First-principles data

## In-Ga-Zn oxide (amorphous, 4:1:1 metal atomic ratio), O atom (bonded to 4 In; 2.88 Å from the defect) at interstitial H (charge -1; as H on metal; nearest metals In at 1.9 Å, In at 2.1 Å, In at 2.9 Å, In at 3.0 Å and Zn at 3.4 Å)
r2SCAN results
remark: not checked against measurements; a learned potential made the glass; usually not the lowest form at this charge; without the cell's charged background, about 0.2 eV higher per unit of positive charge; with the core hole its sign may differ
initial-state O 1s binding-energy shift (relative to its element's mean in the defect-free film): 0.23 eV
initial-state O 1s binding-energy shift (relative to the same atom without the defect): -0.39 eV